Simulation summary

Q: What does HSE06 with spin–orbit coupling give for free carriers (electrons) in BaZnP2O7 (space group #2)?
A: The peak thermoelectric power factor per relaxation time at room temperature is 3.0 ×10¹⁰ W/(m K² s), the peak thermoelectric power factor per relaxation time at 600 K is 8.3 ×10¹⁰ W/(m K² s) and the peak thermoelectric power factor per relaxation time at 900 K is 15 ×10¹⁰ W/(m K² s).

Q: What does r²SCAN with spin–orbit coupling give for electrons in CeTi2O6 (space group C2/c) (remark: The undoped crystal's own electrons and holes change the coefficient by 10 μV/K or more up to 10¹⁹ per cm³ at 900 K, and the second set's often at heavier doping and lower temperature too. Those values hang on the gap, and on giving electrons and holes the same relaxation time. r2SCAN usually makes a gap too narrow. HSE06 gives these bands a gap of 3.08 eV; The electrons are so heavy that they may hop rather than move in bands, which the calculation assumes)?
A: The peak thermoelectric power factor per relaxation time at room temperature is 0.87 ×10¹⁰ W/(m K² s), the peak thermoelectric power factor per relaxation time at 600 K is 0.72 ×10¹⁰ W/(m K² s) and the peak thermoelectric power factor per relaxation time at 900 K is 0.66 ×10¹⁰ W/(m K² s).

Q: What does HSE06 with spin–orbit coupling give for free holes in Ba4PdO6 (space group #167)?
A: The peak thermoelectric power factor per relaxation time at room temperature is 4.5 ×10¹⁰ W/(m K² s), the peak thermoelectric power factor per relaxation time at 600 K is 12 ×10¹⁰ W/(m K² s) and the peak thermoelectric power factor per relaxation time at 900 K is 19 ×10¹⁰ W/(m K² s).

Task: estimate the HSE06 with spin–orbit coupling result for free carriers (electrons) in BaSnSi2O6 (space group #63).
Answer: peak thermoelectric power factor per relaxation time at room temperature 7.2 ×10¹⁰ W/(m K² s), peak thermoelectric power factor per relaxation time at 600 K 18 ×10¹⁰ W/(m K² s) and peak thermoelectric power factor per relaxation time at 900 K 30 ×10¹⁰ W/(m K² s)

Q: What does HSE06 with spin–orbit coupling give for free holes in Ir3Ge7 (space group #229)?
A: The peak thermoelectric power factor per relaxation time at room temperature is 8.0 ×10¹⁰ W/(m K² s), the peak thermoelectric power factor per relaxation time at 600 K is 17 ×10¹⁰ W/(m K² s) and the peak thermoelectric power factor per relaxation time at 900 K is 21 ×10¹⁰ W/(m K² s).

Task: estimate the r²SCAN with spin–orbit coupling result for free holes in Pr2Ti2O5S2 (space group #139) (remark: The undoped crystal's own electrons and holes change the coefficient by 10 μV/K or more up to 10¹⁸ per cm³ at 900 K, and the second set's often at heavier doping and lower temperature too. Those values hang on the gap, and on giving electrons and holes the same relaxation time. r2SCAN usually makes a gap too narrow. In the DFT code and without spin-orbit coupling, HSE06 gives these bands a gap of 2.05 eV).
Answer: maximum power factor divided by relaxation time at 600 K with a Seebeck coefficient magnitude of at least 100 μV/K 14 ×10¹⁰ W/(m K² s)

Q: What does HSE06 with spin–orbit coupling give for electrons in Sr2ZnSi2O7 (space group P-421m)?
A: The peak thermoelectric power factor per relaxation time at room temperature is 2.8 ×10¹⁰ W/(m K² s), the peak thermoelectric power factor per relaxation time at 600 K is 7.6 ×10¹⁰ W/(m K² s) and the peak thermoelectric power factor per relaxation time at 900 K is 14 ×10¹⁰ W/(m K² s).

Q: What does r²SCAN with spin–orbit coupling give for free carriers (electrons) in AgGaP2S6 (space group #5)?
A: The maximum power factor divided by relaxation time at room temperature with a Seebeck coefficient magnitude of at least 100 μV/K is 2.4 ×10¹⁰ W/(m K² s) and the maximum power factor divided by relaxation time at 600 K with a Seebeck coefficient magnitude of at least 100 μV/K is 10 ×10¹⁰ W/(m K² s).

Task: estimate the HSE06 with spin–orbit coupling result for free holes in Rb5InPb8 (space group #166).
Answer: peak thermoelectric power factor per relaxation time at room temperature 22 ×10¹⁰ W/(m K² s), peak thermoelectric power factor per relaxation time at 600 K 39 ×10¹⁰ W/(m K² s) and peak thermoelectric power factor per relaxation time at 900 K 43 ×10¹⁰ W/(m K² s)

Task: estimate the r²SCAN with spin–orbit coupling result for free carriers (electrons) in Cu2ZnGeTe4 (space group #82) (remark: The undoped crystal's own electrons and holes change the coefficient by 10 μV/K or more up to 10¹⁹ per cm³ at 300 K, up to 10²⁰ at 600 K and up to 10²⁰ at 900 K, and the second set's often at heavier doping and lower temperature too. Those values hang on the overlap, and on giving electrons and holes the same relaxation time. r2SCAN can close a real gap. HSE06 gives these bands a gap of 0.37 eV).
Answer: maximum power factor divided by relaxation time at 900 K with a Seebeck coefficient magnitude of at least 100 μV/K 20 ×10¹⁰ W/(m K² s)

Task: estimate the r²SCAN with spin–orbit coupling result for holes in Li5GaS4 (space group P21/m).
Answer: maximum power factor divided by relaxation time at 600 K with a Seebeck coefficient magnitude of at least 100 μV/K 16 ×10¹⁰ W/(m K² s)

Task: estimate the r²SCAN with spin–orbit coupling result for free holes in Zr2Pd2InSb (space group #122) (remark: The undoped crystal's own electrons and holes change the coefficient by 10 μV/K or more up to 10¹⁹ per cm³ at 600 K and up to 10²⁰ at 900 K, and the second set's often at heavier doping and lower temperature too. Those values, of which some even have their sign reversed, hang on the gap, and on giving electrons and holes the same relaxation time. HSE06 gives these bands a gap of 0.63 eV).
Answer: peak thermoelectric power factor per relaxation time at room temperature 15 ×10¹⁰ W/(m K² s), peak thermoelectric power factor per relaxation time at 600 K 36 ×10¹⁰ W/(m K² s) and peak thermoelectric power factor per relaxation time at 900 K 49 ×10¹⁰ W/(m K² s)

Q: What does r²SCAN with spin–orbit coupling give for holes in Ba(ClO3)2·H2O (space group C2/c) (remark: The holes are so heavy that they may hop rather than move in bands, which the calculation assumes)?
A: The peak thermoelectric power factor per relaxation time at room temperature is 12 ×10¹⁰ W/(m K² s), the peak thermoelectric power factor per relaxation time at 600 K is 12 ×10¹⁰ W/(m K² s) and the peak thermoelectric power factor per relaxation time at 900 K is 11 ×10¹⁰ W/(m K² s).

Task: estimate the HSE06 with spin–orbit coupling result for free holes in Li2ZrTeO6 (space group #146).
Answer: peak thermoelectric power factor per relaxation time at room temperature 26 ×10¹⁰ W/(m K² s), peak thermoelectric power factor per relaxation time at 600 K 36 ×10¹⁰ W/(m K² s) and peak thermoelectric power factor per relaxation time at 900 K 39 ×10¹⁰ W/(m K² s)

Task: estimate the r²SCAN with spin–orbit coupling result for electrons in fibrous red P (space group P-1).
Answer: peak thermoelectric power factor per relaxation time at room temperature 13 ×10¹⁰ W/(m K² s), peak thermoelectric power factor per relaxation time at 600 K 18 ×10¹⁰ W/(m K² s) and peak thermoelectric power factor per relaxation time at 900 K 20 ×10¹⁰ W/(m K² s)

Q: What does r²SCAN with spin–orbit coupling give for free holes in Sr2Ti7O16 (space group #148)?
A: The peak thermoelectric power factor per relaxation time at room temperature is 16 ×10¹⁰ W/(m K² s), the peak thermoelectric power factor per relaxation time at 600 K is 28 ×10¹⁰ W/(m K² s) and the peak thermoelectric power factor per relaxation time at 900 K is 31 ×10¹⁰ W/(m K² s).

Task: estimate the HSE06 with spin–orbit coupling result for free carriers (electrons) in InGeTe3 (space group #148).
Answer: peak thermoelectric power factor per relaxation time at room temperature 16 ×10¹⁰ W/(m K² s), peak thermoelectric power factor per relaxation time at 600 K 35 ×10¹⁰ W/(m K² s) and peak thermoelectric power factor per relaxation time at 900 K 47 ×10¹⁰ W/(m K² s)

Task: estimate the r²SCAN with spin–orbit coupling result for free holes in Rb2SiAs2 (space group #72).
Answer: maximum power factor divided by relaxation time at room temperature with a Seebeck coefficient magnitude of at least 100 μV/K 5.8 ×10¹⁰ W/(m K² s)

Q: What does HSE06 with spin–orbit coupling give for free holes in MgHgS2 (space group #160)?
A: The peak thermoelectric power factor per relaxation time at room temperature is 14 ×10¹⁰ W/(m K² s), the peak thermoelectric power factor per relaxation time at 600 K is 30 ×10¹⁰ W/(m K² s) and the peak thermoelectric power factor per relaxation time at 900 K is 45 ×10¹⁰ W/(m K² s).

Q: What does HSE06 with spin–orbit coupling give for holes in Ca2AlF7 (space group Pnma) (remark: The holes are so heavy that they may hop rather than move in bands, which the calculation assumes)?
A: The peak thermoelectric power factor per relaxation time at room temperature is 6.1 ×10¹⁰ W/(m K² s), the peak thermoelectric power factor per relaxation time at 600 K is 6.0 ×10¹⁰ W/(m K² s) and the peak thermoelectric power factor per relaxation time at 900 K is 6.1 ×10¹⁰ W/(m K² s).

Task: estimate the r²SCAN with spin–orbit coupling result for holes in SbTeI (space group C2/m) (remark: The undoped crystal's own electrons and holes change the coefficient by 10 μV/K or more up to 10¹⁹ per cm³ at 900 K, and the second set's often at heavier doping and lower temperature too. Those values hang on the gap, and on giving electrons and holes the same relaxation time. r2SCAN usually makes a gap too narrow. HSE06 gives these bands a gap of 1.04 eV).
Answer: peak thermoelectric power factor per relaxation time at room temperature 8.1 ×10¹⁰ W/(m K² s), peak thermoelectric power factor per relaxation time at 600 K 24 ×10¹⁰ W/(m K² s) and peak thermoelectric power factor per relaxation time at 900 K 43 ×10¹⁰ W/(m K² s)

Task: estimate the HSE06 with spin–orbit coupling result for free carriers (electrons) in Ag2CdSnTe3S (space group #8).
Answer: maximum power factor divided by relaxation time at room temperature with a Seebeck coefficient magnitude of at least 100 μV/K 1.2 ×10¹⁰ W/(m K² s), maximum power factor divided by relaxation time at 600 K with a Seebeck coefficient magnitude of at least 100 μV/K 6.1 ×10¹⁰ W/(m K² s) and maximum power factor divided by relaxation time at 900 K with a Seebeck coefficient magnitude of at least 100 μV/K 18 ×10¹⁰ W/(m K² s)

Q: What does HSE06 with spin–orbit coupling give for free holes in Sn2O3 (space group #12)?
A: The peak thermoelectric power factor per relaxation time at room temperature is 19 ×10¹⁰ W/(m K² s), the peak thermoelectric power factor per relaxation time at 600 K is 38 ×10¹⁰ W/(m K² s) and the peak thermoelectric power factor per relaxation time at 900 K is 51 ×10¹⁰ W/(m K² s).

Task: estimate the r²SCAN with spin–orbit coupling result for free carriers (electrons) in BaCa2In6O12 (space group #174).
Answer: peak thermoelectric power factor per relaxation time at room temperature 2.2 ×10¹⁰ W/(m K² s), peak thermoelectric power factor per relaxation time at 600 K 6.0 ×10¹⁰ W/(m K² s) and peak thermoelectric power factor per relaxation time at 900 K 11 ×10¹⁰ W/(m K² s)

Q: What does r²SCAN with spin–orbit coupling give for electrons in BiWSbO6 (space group C2)?
A: The peak thermoelectric power factor per relaxation time at room temperature is 6.7 ×10¹⁰ W/(m K² s), the peak thermoelectric power factor per relaxation time at 600 K is 13 ×10¹⁰ W/(m K² s) and the peak thermoelectric power factor per relaxation time at 900 K is 20 ×10¹⁰ W/(m K² s).

Task: estimate the r²SCAN with spin–orbit coupling result for free carriers (electrons) in Zn3BeSe4 (space group #121).
Answer: peak thermoelectric power factor per relaxation time at room temperature 1.6 ×10¹⁰ W/(m K² s), peak thermoelectric power factor per relaxation time at 600 K 4.4 ×10¹⁰ W/(m K² s) and peak thermoelectric power factor per relaxation time at 900 K 8.2 ×10¹⁰ W/(m K² s)

Q: What does r²SCAN with spin–orbit coupling give for electrons in La3AlS6 (space group Cmc21)?
A: The peak thermoelectric power factor per relaxation time at room temperature is 6.6 ×10¹⁰ W/(m K² s), the peak thermoelectric power factor per relaxation time at 600 K is 13 ×10¹⁰ W/(m K² s) and the peak thermoelectric power factor per relaxation time at 900 K is 15 ×10¹⁰ W/(m K² s).

Q: What does HSE06 with spin–orbit coupling give for free carriers (electrons) in RbSbBrF3 (space group #2)?
A: The peak thermoelectric power factor per relaxation time at room temperature is 4.4 ×10¹⁰ W/(m K² s), the peak thermoelectric power factor per relaxation time at 600 K is 12 ×10¹⁰ W/(m K² s) and the peak thermoelectric power factor per relaxation time at 900 K is 15 ×10¹⁰ W/(m K² s).

Q: What does HSE06 with spin–orbit coupling give for free carriers (electrons) in BeCdSi2P4 (space group #82)?
A: The peak thermoelectric power factor per relaxation time at room temperature is 12 ×10¹⁰ W/(m K² s), the peak thermoelectric power factor per relaxation time at 600 K is 34 ×10¹⁰ W/(m K² s) and the peak thermoelectric power factor per relaxation time at 900 K is 64 ×10¹⁰ W/(m K² s).

Task: estimate the HSE06 with spin–orbit coupling result for free holes in Ag2In2Te3S (space group #5).
Answer: maximum power factor divided by relaxation time at room temperature with a Seebeck coefficient magnitude of at least 100 μV/K 5.2 ×10¹⁰ W/(m K² s)

Task: estimate the HSE06 with spin–orbit coupling result for holes in La3YO6 (space group R-3) (remark: The holes are so heavy that they may hop rather than move in bands, which the calculation assumes).
Answer: peak thermoelectric power factor per relaxation time at room temperature 9.0 ×10¹⁰ W/(m K² s), peak thermoelectric power factor per relaxation time at 600 K 8.6 ×10¹⁰ W/(m K² s) and peak thermoelectric power factor per relaxation time at 900 K 8.6 ×10¹⁰ W/(m K² s)

Task: estimate the r²SCAN with spin–orbit coupling result for free holes in BiCuSCl2 (space group #63) (remark: The undoped crystal's own electrons and holes change the coefficient by 10 μV/K or more up to 10¹⁹ per cm³ at 600 K and up to 10²⁰ at 900 K, and the second set's often at heavier doping and lower temperature too. Those values, of which some even have their sign reversed, hang on the gap, and on giving electrons and holes the same relaxation time. r2SCAN usually makes a gap too narrow. HSE06 gives these bands a gap of 1.26 eV).
Answer: peak thermoelectric power factor per relaxation time at room temperature 17 ×10¹⁰ W/(m K² s), peak thermoelectric power factor per relaxation time at 600 K 31 ×10¹⁰ W/(m K² s) and peak thermoelectric power factor per relaxation time at 900 K 37 ×10¹⁰ W/(m K² s)